Computed values

| compound | space group | theory | electron effective mass [m_e] |
|---|---|---|---|
| CsRbSe6 | P1 | r2SCAN | 1.09 |
| Sb2S2Te | R3m | HISS | 0.98 |